MACE-MPA-0 (machine-learned potential) predicts that ordered Hf0.25Zr0.75O2 [#166] has a lowest zone-centre optic mode frequency (negative when imaginary) of 77.17 cm-1.